crystal, system, theory, remark, result
low-quartz SiO2(0001) with 9.7 geminal silanols per nm², "reaction O-H* + SiH3(NiPr2) → O-SiH3* + HNiPr2 (first ligand exchange), surface supercell of 1.44 nm²", rev-vdW-DF2//r²SCAN+rVV10, r2SCAN+rVV10 missed its lab check on barriers; the saddle covers only part of the step, "forward reaction barrier from the adsorbed state 0.16 eV; relative energy of the transition state (zero = separated reactants) -0.45 eV; E_a,rev (from adsorbed products) 0.32 eV; overall reaction barrier, maximum energy rise from any state to a subsequent state, including product desorption 0.23 eV"
"Si0.5Ge0.5(100), with OH on each dimer's Si and H on its Ge, on alternate sides of the row", "etch step (*GeH)(*Si)2Si(OH) + H2O(g) → (*GeH)(*Si)Si(OH)2 + *SiH (H2O breaking the Si-Si back bond), at a site where one Si atom starts bonded to O at 1.66, Si at 2.35, Si at 2.37, Ge at 2.47 Å, 1.22 nm² cell", r²SCAN+rVV10, this method missed its lab check on barriers; one random arrangement of the alloy, intrinsic barrier from the adsorbed state 1.65 eV; apparent activation barrier relative to the separated reactants 0.98 eV; reverse activation energy 1.60 eV
(111) surface of germanium with every outermost atom terminated by a single bromine atom, "etch step (*Ge)2GeBr2 → the surface without it + GeBr2(g) (GeBr2 leaving; once the site has reacted with 1 HBr), in-plane cell area of 1.25 nm²", HSE06-D3(BJ)//r²SCAN+rVV10, r2SCAN+rVV10 missed its lab check on barriers; includes the relief of any strain from the step before; includes the strain of a crowded layer, "ΔE‡ 0.58 eV; E_a,rev (from adsorbed products) 0.36 eV; effective barrier (largest energy rise from an earlier to a later state along the pathway, including desorption) 0.93 eV"
clean GaAs(111)A-2×2, "reaction Si2H6(g) → SiH3* + SiH3* (dissociative adsorption; SiH3 goes to the Ga atom and SiH3 to the As atom) at two bonded surface atoms (bare Ga and bare As), 1.66 nm² cell", r²SCAN+rVV10, this method missed its lab check on barriers, "forward reaction barrier from the adsorbed state 1.65 eV; relative energy of the transition state (zero = separated reactants) 1.26 eV; reverse activation energy 1.58 eV; overall activation energy, largest rise from any state to a later one 1.65 eV"
α-AlF3(11-20), "ligand transfer F* + HI → I* + HF, which hands I to a top Al atom (originally bonded to 5 F), cell area 1.39 nm²", RPBE//r²SCAN+rVV10, r2SCAN+rVV10 missed its lab check on barriers, intrinsic barrier from the adsorbed state 0.45 eV; apparent activation barrier relative to the separated reactants 0.41 eV; reverse activation barrier relative to the adsorbed products 0.37 eV
bare (110) face of InP, "reaction SiH4(g) → SiH3* + H* (dissociative adsorption; SiH3 goes to the P atom and H to the In atom) at two top atoms that face each other across a trough (bare In and bare P), simulation cell of area 1.47 nm²", rev-vdW-DF2//r²SCAN+rVV10, r2SCAN+rVV10 missed its lab check on barriers, barrier height ΔE‡ referenced to the adsorbed reactant state 0.44 eV; transition state energy E_TS referenced to the non-interacting reactants 0.12 eV; reverse activation energy 0.39 eV; overall activation energy (maximum energy increase from any state to any later state) 0.44 eV
otherwise H-saturated Si(001)(2×1), "reaction Ga(C2H5)3(g) → Ga(C2H5)2* + C2H5* (dissociative adsorption) at neighbouring atoms of two dimers in one row (bare Si and bare Si), surface supercell of 2.36 nm²", r²SCAN+rVV10, this method missed its lab check on barriers; no saddle was found; the barrier from the intact adsorbed state is unknown, activation energy relative to the initial point of the path 0.00 eV
β-phase Si3N4 (0001) surface functionalized with NH2 at 6.0 groups/nm² and NH at 6.0 groups/nm², "etch step (*N)2SnF2 + HF(g) + H2O(g) → (*N)SnF3···*NH + H2O(g) (HF adding across the Sn-N back bond, with H2O as the proton's relay; once the site has reacted with 1 HF; Sn in place of the reacting Si atom; the site also has a dative bond to *NH2), in-plane cell area of 1.50 nm²", RPBE//r²SCAN+rVV10, r2SCAN+rVV10 missed its lab check on barriers; a proton is already shared or passed in the adsorbed state, ΔE‡ relative to the adsorbed reactants 0.95 eV
"AlN(10-10), with one OH on each top Al and one H on each top N", "reaction O-H* + WF6 → O-WF5* + HF (first ligand exchange), 0.93 nm² cell", HSE06-D3(BJ)//r²SCAN+rVV10, r2SCAN+rVV10 missed its lab check on barriers; other bonds change too, "forward reaction barrier from the adsorbed state 0.26 eV; overall reaction barrier, maximum energy rise from any state to a subsequent state, including product desorption 0.66 eV"
otherwise hydrogen-covered (0001) face of 4H-SiC with bilayer steps, "reaction SiH2Cl* + H* → SiH2* + HCl(g) (elimination from an adsorbed fragment; the group's Cl leaves with the other site's H, and its Si atom bonds to that site) at an atom of a step's edge and a top atom bonded to it (C-SiH2Cl and Si-H), surface supercell of 2.62 nm²", ωB97M-V//r²SCAN+rVV10 with a CCSD(T) cluster correction, not checked against measurements; the reference surface relaxed to a lower form, barrier height 3.22 eV
NiCl2(10-14), "ligand transfer Cl* + HBr → Br* + HCl, which hands Br to a top Ni atom (originally bonded to 5 Cl), 1.44 nm² cell", HSE06-D3(BJ)//r²SCAN+rVV10, r2SCAN+rVV10 missed its lab check on barriers; the saddle may be that of another motion, intrinsic barrier from the adsorbed state 1.34 eV; apparent activation barrier relative to the separated reactants 0.98 eV; reverse activation barrier relative to the adsorbed products 0.16 eV
bare rutile TiO2(110), "reaction H2O → OH* + H* (dissociative adsorption), 1.15 nm² cell", ωB97M-V//r²SCAN+rVV10, r2SCAN+rVV10 missed its lab check on barriers; sensitive to the slab's thickness, forward reaction barrier from the adsorbed state 0.30 eV; relative energy of the transition state (zero = separated reactants) -0.80 eV; reverse activation energy 0.52 eV
CaMgSi2O6 glass, "reaction Si-O + HF → Si-F + H-O of one molecule with one Si-O bond, arithmetic mean across 2 typical bonds", r²SCAN on r²SCAN+rVV10 geometries, "barely checked against measurements; a learned potential made the glass; probably about 0.2 eV too low, to judge by coupled cluster on molecules; the search is unsure in glasses with a metal; many such bonds gave no path; the molecule may have easier ways to react; includes the molecule's move from another atom, where it may react more easily", reaction barrier measured from the molecule's most stable state beside the bond 1.53 eV
glassy HfF4, "ligand transfer F* + SOCl2 → Cl* + SOFCl, which hands Cl to a top Hf atom (originally bonded to 6 F), cell area 1.39 nm²", RPBE//r²SCAN+rVV10, r2SCAN+rVV10 missed its lab check on barriers; a lower path may exist; one site of one small amorphous model; the barrier may be largely the molecule's release from another site, "intrinsic barrier from the adsorbed state 1.19 eV; apparent activation barrier relative to the separated reactants 1.11 eV; reverse activation barrier relative to the adsorbed products 0.24 eV; overall activation energy with desorption included, taken as the largest climb from any state to a later one 1.19 eV"
bare Al(111), "reaction BH3 → BH2* + H* (dissociative adsorption), 1.10 nm² cell", rev-vdW-DF2//r²SCAN+rVV10, r2SCAN+rVV10 missed its lab check on barriers, forward reaction barrier from the adsorbed state 1.18 eV; relative energy of the transition state (zero = separated reactants) -0.28 eV; reverse activation energy 0.38 eV
bare Pt(111), "reaction Pt(MeCp)Me3 → C9H15Pt* + H* (dissociative adsorption), 1.07 nm² cell", r²SCAN+rVV10, this method missed its lab check on barriers; a more strongly bound state lies off this path; its electronic state is in doubt, "forward reaction barrier from the adsorbed state 0.73 eV; overall activation energy, largest rise from any state to a later one 0.73 eV"
H-terminated InN(000-1), "reaction SiH2(g) + H* → SiH3* (insertion in a surface bond) at a surface N atom, three-quarters of the surface atoms H-terminated, A = 1.30 nm² per cell", HSE06-D3(BJ)//r²SCAN+rVV10, not checked against measurements; a higher saddle may lie on the way; a lower path may exist, forward reaction barrier from the adsorbed state 3.68 eV; reverse activation energy 3.25 eV
"(0001) surface of α-Al2O3, hydroxylated with 15.3 bridging OH per nm²", "reaction O-H* + B(NMe2)3 → O-B(NMe2)2* + HNMe2 (first ligand exchange), simulation cell of area 1.37 nm²", rev-vdW-DF2//r²SCAN+rVV10, r2SCAN+rVV10 missed its lab check on barriers, "barrier height ΔE‡ referenced to the adsorbed reactant state 1.80 eV; transition state energy E_TS referenced to the non-interacting reactants 1.11 eV; activation barrier for the reverse reaction, starting from the adsorbed products 1.20 eV; effective barrier with desorption included (largest climb from any state to a later one along the reaction path) 1.80 eV"
MgF2(110), "ligand transfer F* + AlCl(CH3)2 → CH3* + AlFCl(CH3), which hands CH3 to a top Mg atom (originally bonded to 5 F), 1.58 nm² cell", HSE06-D3(BJ)//r²SCAN+rVV10, r2SCAN+rVV10 missed its lab check on barriers; a higher saddle may lie on the way; a lower path may exist; the barrier may be largely the molecule's release from another site; the saddle may be that of another motion, intrinsic barrier from the adsorbed state 1.66 eV; apparent activation barrier relative to the separated reactants -0.34 eV; reverse activation barrier relative to the adsorbed products 0.34 eV
glassy HfOF2, "ligand transfer F* + Sn(acac)2 → acac* + SnF(acac), which hands acac to a top Hf atom (originally bonded to 6 F), cell area 1.39 nm²", RPBE//r²SCAN+rVV10, r2SCAN+rVV10 missed its lab check on barriers; a lower path may exist; one site of one small amorphous model, intrinsic barrier from the adsorbed state 0.15 eV; apparent activation barrier relative to the separated reactants 0.41 eV; reverse activation barrier relative to the adsorbed products 0.57 eV
"hydroxylated monoclinic HfO2(-111), with 2.3 terminal OH and 2.3 bridging OH per nm²", "reaction O-H* + SiH(NMe2)3 → O-SiH(NMe2)2* + HNMe2 (first ligand exchange), 1.31 nm² cell", RPBE//r²SCAN+rVV10, r2SCAN+rVV10 missed its lab check on barriers; a higher saddle may lie on the way, "activation energy, greatest rise from a minimum to a saddle point 1.17 eV; transition state energy E_TS referenced to the non-interacting reactants 1.98 eV"
amorphous Ta2O5 surface with 4.7 OH nm⁻², "etch step *Ta + *OH + HCl(g) → *Ta-Cl + H2O(g) (HCl turning OH into H2O), cell area 1.27 nm²", rev-vdW-DF2//r²SCAN+rVV10, "not checked against measurements; a barrierless path may exist; a higher saddle may lie on the way; one patch of a glass that a learned potential made; the saddle covers only a later part of the step; the surface is metastable, as it has a lower form", "forward activation energy, relative to the initial state (IS) 0.37 eV; apparent activation barrier relative to the separated reactants -0.43 eV"
H-terminated GaN(0001), "reaction AlCH3(g) + H* → AlH(CH3)* (insertion in a surface bond) at a surface Ga atom, three-quarters of the surface atoms H-terminated, A = 1.05 nm² per cell", HSE06-D3(BJ)//r²SCAN+rVV10, not checked against measurements; a higher saddle may lie on the way; a lower path may exist, forward reaction barrier from the adsorbed state 2.82 eV; relative energy of the transition state (zero = separated reactants) -0.21 eV; reverse activation energy 2.35 eV
LiF(100), "ligand transfer F* + SiFCl3 → Cl* + SiF2Cl2, which hands Cl to a top Li atom (originally bonded to 5 F), cell area 1.18 nm²", RPBE//r²SCAN+rVV10, r2SCAN+rVV10 missed its lab check on barriers; a lower path may exist; the saddle may be that of another motion, "intrinsic barrier from the adsorbed state 0.88 eV; apparent activation barrier relative to the separated reactants 1.15 eV; reverse activation barrier relative to the adsorbed products 0.94 eV; overall activation energy with desorption included, taken as the largest climb from any state to a later one 1.15 eV"
clean Si0.75Ge0.25(001)-(2×1) strained to Si (−1.0%), "reaction Te (adatom) + Si (top layer) → Te (top layer) + Si (adatom) (an adatom's exchange into the top layer), surface supercell of 2.36 nm²", rev-vdW-DF2//r²SCAN+rVV10, not checked against measurements; a bare dimer is flat rather than buckled in some state; one random arrangement of the alloy, "E_a,fwd, largest local-minimum-to-saddle rise 1.76 eV; activation energy of the reverse step, largest rise from a minimum to a saddle 1.01 eV"
bare monoclinic ZrO2(-111), "reaction TiCl3* → TiCl2* + Cl* (further dissociation; following TiCl4 → TiCl3* + Cl*; the grafted Ti is bonded to two O of the surface), 1.33 nm² cell", HSE06-D3(BJ)//r²SCAN+rVV10, not checked against measurements, barrier height 0.07 eV; reverse activation energy 0.22 eV
"wurtzite-phase ZnO(10-10) carrying 3.0 terminal OH/nm², 3.0 bridging OH/nm² and 3.0 H2O/nm²", "reaction O-H* + BCl3 → O-BCl2* + HCl (first ligand exchange), surface supercell of 1.34 nm²", ωB97M-V//r²SCAN+rVV10, r2SCAN+rVV10 missed its lab check on barriers; other bonds change too; the products lie above the transition state; the saddle covers only part of the step, forward reaction barrier from the adsorbed state 0.45 eV; relative energy of the transition state (zero = separated reactants) -1.51 eV
otherwise H-saturated Ge(001)(2×1), "reaction SiH2Cl2(g) → SiH2Cl* + Cl* (dissociative adsorption; SiH2Cl goes to the Ge atom and Cl to the Ga atom) at the two atoms of one dimer (bare Ge and bare Ga), surface supercell of 2.56 nm²", HSE06-D3(BJ)//r²SCAN+rVV10, r2SCAN+rVV10 missed its lab check on barriers, "forward reaction barrier from the adsorbed state 0.62 eV; relative energy of the transition state (zero = separated reactants) -0.07 eV; overall activation energy, largest rise from any state to a later one 0.62 eV"
"hydroxylated β-Ga2O3(010), with 5.8 terminal OH and 5.8 bridging OH per nm²", "reaction O-H* + AlCl3 → O-AlCl2* + HCl (first ligand exchange), 1.37 nm² cell", HSE06-D3(BJ)//r²SCAN+rVV10, r2SCAN+rVV10 missed its lab check on barriers; a lower path may exist; the saddle may be that of another motion, activation energy from an intermediate 1.15 eV; relative energy of the transition state (zero = separated reactants) -2.10 eV; reverse barrier from an intermediate 1.08 eV
bare (100) facet of MgO, "ligand transfer O* + CH3COCl → O-CO(CH3)* + Cl*, which hands Cl to a top Mg atom (originally bonded to 5 O), cell area 1.41 nm²", rev-vdW-DF2//r²SCAN+rVV10, not checked against measurements, intrinsic barrier from the adsorbed state 0.12 eV; apparent activation barrier relative to the separated reactants -0.29 eV; reverse activation energy 0.89 eV; overall energy barrier (largest energy rise from any state to any later state) 0.12 eV
InF3(01-12), "ligand transfer F* + SiCl3(CH3) → Cl* + SiFCl2(CH3), which hands Cl to a top In atom (originally bonded to 6 F), cell area 1.17 nm²", HSE06-D3(BJ)//r²SCAN+rVV10, r2SCAN+rVV10 missed its lab check on barriers, intrinsic barrier from the adsorbed state 0.34 eV; apparent activation barrier relative to the separated reactants -0.19 eV; reverse activation barrier relative to the adsorbed products 0.98 eV